DFT results

At the HSE06 on r²SCAN+rVV10 geometries level, wurtzite Ga0.75Sc0.25N containing 16.7 at.% gadolinium relative to total cations (stress-free, one quasi-random Ga28Sc12Gd8N48 cell, lowest unconstrained path found for polarization reversal in 48 formula units) (remark: not checked against measurements) shows a ΔEsw (switching barrier) of 54.2 meV per formula unit.
At the DFT-LDA level, Pca2₁ HfO2 with 12.5% In on cation sites, compensated by vacancies on 3.12% of O sites (stress-free, one quasi-random Hf28In4O62 cell, uniform polarization reversal with the polar and spacer layers swapping roles) (remark: not checked against measurements) shows a ΔEsw (switching barrier) of 64.5 meV per formula unit, a reaction energy of polarization switching, E_final − E_initial, without dopant rearrangement of 26.8 meV per formula unit and a ferroelectric polarization Ps along c, half of the total reversal 2P_s of 47.2 μC/cm².
At the r²SCAN+rVV10 level, AlN (wurtzite), Mg content 12.5% and Zr content 12.5% of cation sites (stress-free, one quasi-random Al36Mg6Zr6N48 cell, uniform polarization reversal through the layered hexagonal structure) (remark: not checked against measurements) shows a ΔEsw (switching barrier) of 121.2 meV per formula unit, a reaction energy of polarization switching, E_final − E_initial, without dopant rearrangement of -6.3 meV per formula unit and a ferroelectric polarization Ps along c, half of the total reversal 2P_s of 117.6 μC/cm².
According to r²SCAN+rVV10, polar orthorhombic (Pca21) ZrO2 with Sc on 6.25% of the cation sites and compensating vacancies on 1.56% of the O sites ((001) film at -3% biaxial strain, one quasi-random Zr30Sc2O63 cell, uniform polarization reversal through the tetragonal structure) (remark: not checked against measurements) has a ΔEsw (switching barrier) of 32.3 meV per formula unit, a reaction energy of polarization switching, E_final − E_initial, without dopant rearrangement of 5.4 meV per formula unit and a ferroelectric polarization Ps along c, half of the total reversal 2P_s of 58.9 μC/cm².
At the r²SCAN+rVV10 level, wurtzite AlN containing 8.33 at.% scandium relative to total cations ((0001) film at -1% biaxial strain, one quasi-random Al44Sc4N48 cell, uniform polarization reversal through the layered hexagonal structure) (remark: not checked against measurements) shows a ΔEsw (switching barrier) of 460.4 meV per formula unit and a reaction energy of polarization switching, E_final − E_initial, without dopant rearrangement of 0.0 meV per formula unit.
At the GGA-PBEsol level, wurtzite AlN with Hf on 12.5% of the cation sites and compensating vacancies on 4.17% of the cation sites (stress-free, one quasi-random Al40Hf6N48 cell, uniform polarization reversal through the layered hexagonal structure) (remark: not checked against measurements) shows a ΔEsw (switching barrier) of 108.6 meV per formula unit, a reaction energy of polarization switching, E_final − E_initial, without dopant rearrangement of 3.7 meV per formula unit and a ferroelectric polarization Ps along c, half of the total reversal 2P_s of 116.3 μC/cm².
At the GGA-PBEsol level, wurtzite AlN containing 8.33 at.% boron relative to total cations ((0001) film at +2% biaxial strain, one quasi-random Al44B4N48 cell, uniform polarization reversal through the layered hexagonal structure) (remark: not checked against measurements) shows a ΔEsw (switching barrier) of 261.6 meV per formula unit and a reaction energy of polarization switching, E_final − E_initial, without dopant rearrangement of 0.1 meV per formula unit.
At the DFT-LDA level, wurtzite GaN co-doped with Be on 8.33% of cation sites and O on 8.33% of anion sites (stress-free, one quasi-random Ga44Be4N44O4 cell, uniform polarization reversal through the layered hexagonal structure) (remark: not checked against measurements) shows a ΔEsw (switching barrier) of 433.6 meV per formula unit, a reaction energy of polarization switching, E_final − E_initial, without dopant rearrangement of 2.0 meV per formula unit and a ferroelectric polarization Ps along c, half of the total reversal 2P_s of 135.1 μC/cm².